With r2SCAN+rVV10, we obtain for the reaction HfCl4 → HfCl3* + Cl* at a full inhibitor layer of FC6H4NH2 (bound by FC6H4NH2 → C6H5NF* + ½ H2; 5.4 per nm²), less one molecule per cell, on clean (111) facet of Cu (supercell area of 1.48 nm²) (remark: not checked against measurements; the inhibitors move aside, over an unknown barrier; the top may be a constrained point on the way into the layer) a transition-state energy relative to the separated reactants of 0.35 eV, an activation barrier relative to the adsorbed state of 0.83 eV and a shift of the transition-state energy by the inhibitor, inhibited less uninhibited surface, each at its best site of 1.46 eV.
Calculations on the reaction CCTBA → C12H9Co2O6* + H* (by C-H scission; CCTBA = dicobalt hexacarbonyl tert-butylacetylene) at a full inhibitor layer of aniline (bound by aniline → C6H6N* + ½ H2; 1.9 per nm²) on bare Ru(0001) (1.57 nm² cell) with rev-vdW-DF2//r2SCAN+rVV10 (remark: not checked against measurements; other bonds change too; the inhibitors move aside, over an unknown barrier; the top may be a constrained point on the way into the layer) yield a transition-state energy relative to the separated reactants of -0.51 eV and a shift of the transition-state energy by the inhibitor, inhibited less uninhibited surface, each at its best site of 5.60 eV.